Crystal; Space group; Case; Functional; Remark; Result; experimental value
Na2Mn2PAs; P4mm; -; MACE-MPA-0 (machine-learned potential); doubtful: it relaxed to a cell whose proportions differ from the given one's by over 8%; cell volume per atom 18 Å³/atom; -
wurtzite cadmium(II) telluride; No. 186; initial structure: wurtzite; MACE-MPA-0 (machine-learned potential); -; formation energy from the elements -0.5 eV/atom; CdTe (zincblende, F-43m): formation enthalpy = -22.1 kcal/mol
cubic AuIn2; No. 225; -; GGA-PBEsol; -; K0 70 GPa; -
HfSSe; -; 2D sheet; HSE06; -; calculated minimum direct energy gap 2.465 eV; -